{"compound": "3C-CSi", "system": "pair made of substitutional B on the C site and the H interstitial (B_C–H_i), 3C polytype, charge +1, spin 1/2, about C2v symmetry, nucleus: Si with 3 C at 1.87 to 1.88 Å and 1 B at 2.01 Å, 2.01 Å from the atom with the most spin, mean of 2 alike", "method": "r2SCAN on HSE06 geometries", "remark": "probably depends on the cell's size", "net spin on the atom (in its Voronoi cell) [electrons]": 0.035}
{"compound": "a-In–Ga–Zn–O with cation ratio In:Ga:Zn = 2:1:2", "system": "O atom (bonded to 3 In and 1 Ga; 3.28 Å from the defect) at an O vacancy holding one H (charge +1; as H on metal; the missing O was bonded to 3 In and 1 Zn; nearest metals In at 1.8 Å, Zn at 2.0 Å, In at 2.2 Å, Ga at 3.5 Å and Zn at 3.7 Å)", "method": "LAK on r2SCAN geometries", "remark": "such values missed their lab check; a learned potential made the glass; includes a lasting rearrangement of the glass; the sign means little, as η is near 1", "quadrupole coupling C_Q of ¹⁷O [MHz]": -3.62}
{"compound": "elementary step Mo(PF3)6* → Mo(PF3)5* + PF3* on Mo(110) at an H precoverage of 4.6 nm⁻²", "system": "periodic surface cell of 1.75 square nanometres", "method": "optB88-vdW//rev-vdW-DF2", "remark": "the same calculation in rev-vdW-DF2 missed its lab check on clean surfaces' barriers; a ligand is bound by another atom than usual; only an estimate, as no saddle converged", "activation barrier from the adsorbed reactant [eV]": 0.22}
{"compound": "reaction Al(CH3)3* → Al(CH3)2* + CH3* on Al/Ni-terminated NiAl(110) precovered with 2.4 dmap per nm²", "system": "1.64 nm² cell, dmap: 1-dimethylamino-2-propoxide", "method": "harmonic transition-state theory on rev-vdW-DF2", "remark": "this method missed its lab check on clean surfaces' barriers; the layer has a lower arrangement that the search missed; the saddle has no imaginary mode on a rigid slab; any barrier to entering the layer is left out", "log10 of the reaction probability per collision from the gas (300 °C, if the layer doesn't block it)": -6.1}
{"compound": "cubic O3Y2", "system": "pair made of substitutional N on the O site and substitutional N on the O site (N_O–N_O), charge +1, spin 1/2, about C2 symmetry, nucleus: O with 4 Y at 2.23 to 2.34 Å, 4.63 Å from the atom with the most spin, mean of 4 alike", "method": "HSE", "isotropic ¹⁷O hyperfine coupling a [MHz]": -2.43, "axial ¹⁷O hyperfine coupling b (A∥ = a + 2b) [MHz]": -0.73, "quadrupole coupling eQVzz/h of ¹⁷O [MHz]": -0.83, "field-gradient asymmetry η": 0.57, "net spin on the atom (in its Voronoi cell) [electrons]": 0.004, "net p spin on the atom (in its PAW sphere) [electrons]": 0.004}
{"compound": "gas-phase protonolysis CpIr(cod) + HCOOH → Ir(HCOO)(cod) + CpH", "system": "cod: 1,5-cyclooctadiene", "method": "transition-state theory with Eckart tunneling on r2SCAN-D4//ωB97X-D3(BJ)", "remark": "the same calculation in ωB97M-V missed its lab check on rates; part of the path wasn't followed, so the barrier may be higher", "log10 of the rate constant in cm³ molecule⁻¹ s⁻¹ (100 °C, high-pressure limit)": -24.4, "log10 of the rate constant in cm³ molecule⁻¹ s⁻¹ (200 °C, high-pressure limit)": -22.4, "log10 of the rate constant in cm³ molecule⁻¹ s⁻¹ (300 °C, high-pressure limit)": -21.1, "log10 of the rate constant in cm³ molecule⁻¹ s⁻¹ (400 °C, high-pressure limit)": -20.2}
{"compound": "silanol-terminated SiO2(101) in the α-cristobalite structure, αOH = 4.9 OH/nm² (single silanols only)", "system": "reaction O-Mn(EtCp)* + H2O + H2O → O-Mn(OH)* + EtCpH + H2O (co-reactant's ligand exchange; following O-H* + Mn(EtCp)2 → O-Mn(EtCp)* + EtCpH; the grafted Mn is bonded to one O and one OH of the surface), 1.63 nm² simulation cell", "method": "r2SCAN+rVV10", "zero-point correction to the activation barrier (from the adsorbed state) [eV]": -0.12, "zero-point correction to the transition-state energy (relative to the separated reactants) [eV]": 0.07, "zero-point correction to the co-adsorption energy of both molecules before reaction [eV]": 0.19, "zero-point correction to the reaction energy (from the separated reactants to the separated products) [eV]": 0.06}
{"compound": "a-In–Ga–Zn–O with cation ratio In:Ga:Zn = 1:1:2", "system": "O atom (bonded to 2 Ga and 1 Zn; 3.54 Å from the defect) at an O vacancy with one H 2.2 Å away (charge -1; as H on metal; the missing O was bonded to 2 Ga and 1 Zn; the metals nearest to the vacant site are Ga at 1.6 Å, Zn at 1.7 Å, Ga at 2.7 Å, Zn at 3.1 Å and Zn at 3.2 Å)", "method": "HSE06 on r2SCAN geometries", "remark": "such values missed their lab check; a learned potential made the glass; metals trap two of the electrons, and in HSE06 such forms are almost never as stable as charge +1; includes a lasting rearrangement of the glass", "quadrupole coupling C_Q of ¹⁷O [MHz]": 5.38}
{"compound": "transition state for F penetration into the Si-terminated ZrSi2(021) surface", "system": "axes c < a < b, 1.6 F atoms/nm², between its most stable site up to 2.58 Å deep and that 2.58 to 5.16 Å deep", "method": "rev-vdW-DF2", "remark": "the saddle leads to a state with a displaced host atom", "largest displacement of a host atom [Å]": 0.79, "strain energy of the host lattice [eV]": 1.84}
{"compound": "Rh_3 cluster on the clean InP(110) surface", "system": "lowest-energy structure found, surface reactions included", "method": "rev-vdW-DF2", "remark": "the same calculation in r2SCAN+rVV10 missed its lab check; an atom lies within the surface; it reacts with the surface, and a lower structure may well be missing", "binding energy per atom against isolated adatoms (positive if bound) [eV]": 0.55, "energy per atom relative to the bulk metal [eV]": 0.09}
{"compound": "gaseous AsMe(OiPr)", "system": "name: isopropoxo(methyl)arsenic", "method": "ωB97M-V//ωB97X-D3(BJ)", "remark": "not checked against measurements", "adiabatic ionization energy [eV]": 7.10}
{"compound": "pristine hexagonal La2O3(0001)", "system": "surface O atom (bonded to 4 La; 1.1 Å below the adsorbate-free surface's top heavy atom) beside reacted EtSH (split into C2H5S (on La) and H (on O)), adsorbed at an areal density of 0.83/nm²", "method": "r2SCAN on r2SCAN+rVV10 geometries", "remark": "other products may be lower", "Bader charge of O (ground state) [e]": -1.33}
{"compound": "amorphous indium gallium oxide (In:Ga = 1:1 in atomic ratio) with interstitial hydrogen", "system": "structure 8, 180 atoms per cell", "method": "DD-PBE0 + transition-state theory with r2SCAN prefactors", "remark": "a learned potential made the glass; the activation energy is too high, to judge by measurements", "log10 of the defect's diffusivity in cm²/s (charge +1, at 100 °C)": -21.3}
{"compound": "monoclinic HfO2", "space_group": "P21/c", "system": "Nb on Hf's site next to a vacancy of O, charge -3, spin 1, on the O site with 3 Hf at a mean 2.08 Å, about C1 symmetry, nucleus: O with 3 Hf at 2.04 to 2.24 Å and 1 Nb at 2.23 Å, 2.23 Å from the atom with the most spin", "method": "PBEsol on HSE06 geometries", "remark": "the ground state is unsure", "isotropic ¹⁷O hyperfine coupling a [MHz]": 0.39, "axial ¹⁷O hyperfine coupling b (A∥ = a + 2b) [MHz]": -2.48, "quadrupole coupling eQVzz/h of ¹⁷O [MHz]": -1.35, "net spin on the atom (in its Voronoi cell) [electrons]": 0.083}
{"compound": "a-In–Ga–Zn–O with cation ratio In:Ga:Zn = 3:2:1", "system": "O atom (bonded to 2 Ga and 1 Zn; 2.64 Å from the defect) at an O vacancy holding one H (charge +1; as H on metal; the missing O was bonded to 1 Ga and 3 Zn; nearest metals Ga at 1.8 Å, Zn at 2.1 Å, Zn at 2.4 Å, Zn at 2.5 Å and In at 3.2 Å)", "method": "LAK on r2SCAN geometries", "remark": "such values missed their lab check; a learned potential made the glass", "quadrupole coupling C_Q of ¹⁷O [MHz]": 4.87}
{"compound": "Si-C bond breaking by HF in the water-solvated Si(CH3)(OH)2-CH3 cluster model of a low-permittivity organosilicate", "system": "3 more waters included explicitly, 1 mol dm⁻³ etchant, proceeds dissociatively", "method": "ωB97M-V/C-PCM//B3LYP-D4", "remark": "this method missed its lab check; no saddle was found, so a constrained structure stands in for it", "Gibbs energy of the second transition state relative to the separated reactants (Si-F forms and 2 H transfers, 25 °C) [kJ/mol]": 117.4}